Calculated properties

According to non-SCC DFTB (tight binding), BN (F-43m) (-1% uniaxial strain along [110]) has a strain energy per atom of 1.355 meV/atom and a uniaxial normal stress (compression negative) of -6.960 GPa.
At the PET-OMAD-S (machine-learned potential) level, rock-salt TiN (Fm-3m) (+1.6% uniaxial strain along [111]) shows a strain energy per atom of 2.595 meV/atom and a uniaxial normal stress (compression negative) of 5.550 GPa.
At the DFT (PBEsol) level, KLiSe (potassium lithium selenide) (P4/nmm) (+1.5% (110) biaxial strain, out-of-plane dimension fixed) shows a strain energy per atom of 1.511 meV/atom and a mean in-plane stress σ$_{∥}$ (positive = tensile) of 0.895 GPa.
At the PET-MAD-S 1.6 (machine-learned potential) level, MgZnO$_{2}$ (magnesium zinc oxide) (R$\bar{3}$m) (+1.5% (0001) biaxial strain) shows a strain energy per atom of 4.754 meV/atom and a mean in-plane stress σ$_{∥}$ (positive = tensile) of 5.258 GPa.
According to GFN1-xTB (tight binding), SiSn (P$\bar{6}$m2) (+2.25% (0001) biaxial strain, out-of-plane dimension fixed) has a strain energy per atom of 13.00 meV/atom and a mean in-plane stress σ$_{∥}$ (positive = tensile) of 3.161 GPa.
At the PET-OMat-S (machine-learned potential) level, alpha-quartz SiO2 (P3121) (+2% biaxial strain in the (0001) plane, other dimensions held) shows a strain energy per atom of 3.060 meV/atom and a mean in-plane stress σ$_{∥}$ (positive = tensile) of 1.752 GPa.
According to MACE-MPA-0+D3(BJ) (machine-learned potential), YAlN$_{2}$ (yttrium aluminum nitride) (P3m1) (-3% (0001) biaxial strain) has a strain energy per atom of 20.65 meV/atom and a mean in-plane stress σ$_{∥}$ (positive = tensile) of -8.629 GPa.
According to rigid-ion Morse (force field), lithium calcium germanate (Li$_{2}$CaGeO$_{4}$) (I$\bar{4}$2m) (+3% (001) biaxial strain) has a strain energy per atom of 11.81 meV/atom and a mean in-plane stress σ$_{∥}$ (positive = tensile) of 5.537 GPa.
According to DFT (LDA), sodium hexafluoroantimonate (NaSbF$_{6}$) (Fm$\bar{3}$m) (uniaxial strain ε = +3% along [111]) has a strain energy per atom of 0.690 meV/atom and a uniaxial normal stress (compression negative) of 0.286 GPa.
According to DFT (PBEsol), calcite (calcium carbonate) (-0.8% (0001) biaxial strain) has a strain energy per atom of 0.780 meV/atom and a mean in-plane stress σ$_{∥}$ (positive = tensile) of -1.118 GPa.
According to DFT (PBEsol), SiGe (P-6m2) (+3.6% biaxial strain in the (0001) plane, other dimensions held) has a strain energy per atom of 32.56 meV/atom and a mean in-plane stress σ$_{∥}$ (positive = tensile) of 6.297 GPa.
According to DFT (PBEsol), rhombohedral CuScO$_{2}$ (+3% (10$\bar{1}$0) biaxial strain) has a strain energy per atom of 21.89 meV/atom and a mean in-plane stress σ$_{∥}$ (positive = tensile) of 9.120 GPa.